With SevenNet-0 (machine-learned potential), we obtain for YbPd2Pt in P4/mmm, #123 a formation energy of -0.75 eV/atom.
With DFT-HSE06, we obtain for Ta2Co9Ni in P4/mmm, #123 a formation energy of -0.06 eV/atom.
Calculations on Tl2CoSnTe4 in I-42m, #121 with MACE-MPA-0 (machine-learned potential) yield a formation energy of -0.16 eV/atom.
With DFT-HSE06, we obtain for Na2InGaTe4 in I-42m a formation energy of -0.68 eV/atom.
Calculations on Pd2CuIn in Fm-3m, #225 with DFT-PBEsol yield a formation energy of -0.39 eV/atom.
Calculations on BaAu2Ge in P6_3/mmc, #194 with DFT (LDA) (remark: doubtful: it includes the strain energy of another functional's geometry) yield a formation energy of -0.47 eV/atom.
With SG4, we obtain for Ru4PtGa5 in P4/mmm a formation energy of -0.40 eV/atom.
Calculations on Ba3As2N in P-62m, #189 with DFT-HSE06 (remark: doubtful: it includes the strain energy of another functional's geometry) yield a formation energy of -0.84 eV/atom.
Calculations on Hf3NbN4 in Fmmm, #69 with optPBE-vdW (remark: doubtful: it includes the strain energy of another functional's geometry) yield a formation energy of -1.70 eV/atom.
With rMS-RPBEl, we obtain for SrLa2Nb2O9 in I4/mmm (remark: doubtful: it includes the strain energy of another functional's geometry) a formation energy of -2.95 eV/atom.
With DFT-PBEsol, we obtain for Mg3Hg3Se4Te2 in P3m1, #156 a formation energy of -0.61 eV/atom.
With r²SCAN+SOC, we obtain for TaRu3 in Pm-3m, #221 a formation energy of -0.20 eV/atom.
With PET-OMat-S (machine-learned potential), we obtain for Ba2CuPd3Zn4 in C222 a formation energy of -0.40 eV/atom.
Calculations on Fe2Co3Al in C2/m, #12 with PET-OMat-S (machine-learned potential) yield a formation energy of -0.17 eV/atom.
With DFT-HSE06, we obtain for AgSbSeS in R3m, #160 a formation energy of -0.18 eV/atom.
With WC, we obtain for Pd3In2Sn3 in R-3m, #166 a formation energy of -0.16 eV/atom.